DFT results

* Ru₄NiCu₃Al₈ [Amm2, No. 38], +1% (010) biaxial strain: r2SCAN length of lattice vector a 3.032 Å, b 5.797 Å, lattice parameter c 23.91 Å, mass density 6.869 g/cm^3, mean NN distance 2.547 Å, minimum first-shell distance around Ru 2.522 Å
* Sc₂CoCrO₆ [R3̄, No. 148]: SevenNet-l3i5 (machine-learned potential) elastic stiffness constant C44 52.89 GPa, ν_H 0.288, isotropic aggregate V_P 6.582 km/s, isotropic aggregate V_S 3.593 km/s, elastic-constant Debye temperature T_D 542.7 K
* ZrTa₂SnSe₈ [P2/m, No. 10], -1% strain applied along the [010] axis: r2SCAN+rVV10 theoretical VBM–CBM gap 0.00 eV
* Hf₂AuAs₄ [P4̄m2, No. 115]: r2SCAN DOS within ~0.2 eV of E_F 0.173 states/eV per atom
* HfVPb₃S₁₀ [P3m1, No. 156]: rev-vdW-DF2 formation enthalpy -0.52 eV atom⁻¹
* HfRu₅Si₄ [P4/mmm, No. 123]: HISS DOS within ~0.2 eV of E_F 0.226 states/eV per atom
* LiSbF6 [Fm-3m]: LDA theoretical VBM–CBM gap 5.29 eV
* Ba₄TiRu₃O₁₂ [R3̄m, No. 166]: LDA net magnetic moment μ 0.07 μB/atom
* LuFe2 [Fd-3m]: PBEsol average volume per atom 14.3 Å3/atom
* CdNi5 [P-62m]: MACE-MPA-0 (machine-learned potential) Hill-averaged shear modulus G_H 50.34 GPa, VRH Young's modulus 133.2 GPa, elastic stiffness constant C11 162.7 GPa, elastic stiffness constant C12 75.58 GPa, elastic stiffness constant C13 111.2 GPa, elastic stiffness constant C33 273.2 GPa
* NiAgCuAl [Pmmm, No. 47], +1% (001) biaxial strain: LAK DOS within ~0.2 eV of E_F 0.413 states/eV per atom, average v_F 6.057 10⁵ m/s
* Pd2AgAuZn [Cmcm]: vdW-DF-C09 DOS within ~0.2 eV of E_F 0.280 states/eV per atom
* Sn₅Ge₂Pb₃ [R3m, No. 160]: r2SCAN formation enthalpy 0.17 eV atom⁻¹
* Ta₃B₄ [Immm, No. 71], +4.5% [100]/[001] shear strain: r2SCAN DOS within ~0.2 eV of E_F 0.242 states/eV per atom, elastic strain energy 13.73 meV atom⁻¹, shear stress σ_s 9.411 GPa
* C₄Cl₃CoO₄Pb [R3, No. 146]: PET-OMAD-S+D3(BJ) (machine-learned potential) average volume per atom 19.7 Å3/atom
* MgCdSSe [R3m, No. 160], -0.75% strain applied along the [0001] axis: r2SCAN average volume per atom 25.7 Å3/atom